DFT results

antifluorite Rb2Se(111) (Fm-3m), thickness t = 13.8 Å by DFT-PBEsol -> E_vac − E_CBM 1.31 eV
trigonal AgGaO2(11-20) (P3m1), thickness t = 6.2 Å by DFT (LDA) -> mean distance to the closest neighbouring atom 1.915 angstrom, height difference between the highest and lowest nuclei in the film 4.968 angstrom, shortest nearest-neighbor distance 1.764 angstrom
trigonal ordered W0.5Mo0.5S1.5Te0.5 (P3m1), neutral S monovacancy (VS) (site 1 of 3), 24-atom supercell, referenced to the pure elements by PBE+D3(BJ) -> E_form 3.60 eV
rhombohedral Al2O3 (R3m), substitutional Ge impurity at the Al site (GeAl) (5-fold site), 1/14 substitution by DFT-PBE -> ΔE_sub 6.43 eV
orthorhombic TaMn(100) (Cmmm), thickness t = 9.6 Å by DFT-PBE -> theoretical VBM–CBM gap 0.00 eV
trigonal CdMnTe2 (P-3m1) by MACE-MPA-0 (machine-learned potential) (remark: not the ground state) -> incompressibility 48 GPa [measured: Cd0.5Mn0.5Te (alloy, zincblende, F-43m): bulk modulus 40 GPa (ultrasonic)]
monoclinic ordered Sn0.5Ge0.5Se (P2_1/m), 2D form, 1L nanosheet by DFT (LDA) -> m_e* 0.22 m_0
CrMoN2 (P63/mmc), (10-10) surface, 4.8 Å film by DFT-PBE (remark: doubtful) -> mean density of states in a window of roughly ±0.2 eV centred on E_F 0.624 states/eV per atom
monoclinic ordered Sn0.5Ge0.5Se1.5S0.5 (Pm) by PBE+D3(BJ) -> SnGeSe4–SnGeS4 mixing energy (P2/m endmembers as reference) 10.89 meV atom⁻¹
Cd3SSeTe (P3m1), P substituting for Te, 1 in 4 by DFT-PBEsol -> a 4.272 angstrom, c-axis length 10.65 angstrom, average distance from the dopant site to its 4 nearest neighbors 2.488 angstrom, relative change in volume per atom -3.071 %
PbMg2I3Br3 (Pm) by PBE+D3(BJ) -> average distance between I and its 3 nearest neighbours 3.007 angstrom, average distance between Br and its 3 nearest neighbours 2.831 angstrom
Mg4TiSiO8 (P3m1), F substituting for O (site 1 of 4), 6.25% F by DFT-PBEsol (remark: doubtful) -> total spin moment per cell 0.960 μ_B
trigonal Si2CGe(11-20) (P3m1), thickness t = 7.0 Å by DFT-PBE -> surface energy γ 0.34 J/m²
trigonal LiNbO3 by MS2 -> theoretical VBM–CBM gap 3.79 eV [measured: optical gap 3.7 eV (298 K)]
monoclinic HfSSe (Cm), neutral Hf monovacancy (VHf) (next to 3 S and 3 Se), 27-atom supercell, referenced to the pure elements by rVV10 (remark: doubtful: it includes the strain energy of another functional's geometry) -> E_form 6.02 eV
trigonal ordered Sn0.5Si0.5C (P3m1), neutral Si monovacancy (VSi), supercell size: 36 atoms by DFT-PBEsol -> average outward relaxation of the first-neighbor shell around the defect 0.276 angstrom, largest atomic shift in the host crystal 0.380 angstrom
NiAg3 (Pm-3m) by DFT-PBE -> theoretical VBM–CBM gap 0.00 eV
WC-type TaN, neutral Ta monovacancy (VTa), in the tantalum-rich limit, using a cell of 36 atoms by DFT-r2SCAN -> E_form 3.74 eV
orthorhombic Al3As2Sb (Imm2), substitutional Si impurity at the Sb site (SiSb), 1/5 substitution by PBE+D3(BJ) (remark: doubtful: it includes the strain energy of another functional's geometry) -> ΔE_sub 1.13 eV
CuAl5, (001) thin film, slab thickness ca. 13 Å, Miller indices {111} in the underlying cubic lattice, Pt substitution at the outermost Al positions by DFT (LDA) -> mean distance to the closest neighbouring atom 2.545 angstrom, separation of the outermost nuclei along the surface normal 10.80 angstrom, nearest-neighbor distance between a substituted site and the rest of the film 2.475 angstrom
tetragonal Th2Cu(101) (I4/mcm), thickness t = 6.7 Å by DFT-PBEsol -> work function 3.30 eV
NiSi, (001) thin film, ≈8 Å thick, Si → Ge substitution at the outermost Si sites by DFT-r2SCAN -> mean density of states in a window of roughly ±0.2 eV centred on E_F 0.364 states/eV per atom
trigonal Ge5Si (P3m1), substitutional Ga impurity at the Si site (GaSi), 1/4 substitution by DFT-PBEsol (remark: doubtful: it includes the strain energy of another functional's geometry) -> ΔE_sub 0.10 eV
trigonal LaYO3(11-20) (P-3m1), thickness t = 3.8 Å by DFT-HSE06 -> VBM depth below vacuum 5.09 eV
hexagonal LuS (P6_3/mmc) by vdW-DF2 -> density of states at the Fermi energy 0.629 states/eV per atom, avg. Fermi velocity v_F 4.501 10⁵ m/s
monoclinic ordered Hf0.5Zr0.5S1.5Se0.5 (Cm), 2D form, 1L nanosheet by DFT (LDA) (remark: doubtful) -> VBM depth below vacuum 6.07 eV
PbI2, 2D form by DFT-PBEsol -> VBM depth below vacuum 6.19 eV
Pt2SSe2Te (Cm), (010) surface, 5.7 Å film by DFT-PBEsol -> theoretical VBM–CBM gap 0.00 eV
ordered Ga0.5Al0.5N, (11-20) thin film, ≈8 Å thick, Ga → In substitution at the outermost Ga sites by RPBE -> E_vac − E_CBM 3.63 eV
orthorhombic KTiZr2O6 (Amm2) by DFT-PBEsol -> density 3.188 g/cc, mean distance to the closest neighbouring atom 2.006 angstrom, a 7.279 angstrom, length of lattice vector b 5.894 angstrom, c-axis length 8.874 angstrom, average distance between Zr and its 4 nearest neighbours 1.982 angstrom
2H-LaBr2 by r²SCAN+D3(BJ) -> mean density of states in a window of roughly ±0.2 eV centred on E_F 1.443 states/eV per atom
Hf4P2SeS3Cl2, 2D form by DFT-PBE (remark: doubtful) -> VBM depth below vacuum 5.27 eV